DFT results

Within r2SCAN+rVV10, MeSO3H adsorbed on Ru(0001), with a full layer of H in fcc hollows (coverage 0.99 per nm², intact) is found to have a net Bader charge of the adsorbate of -0.05 e and an adsorption-induced work function change of 0.61 eV.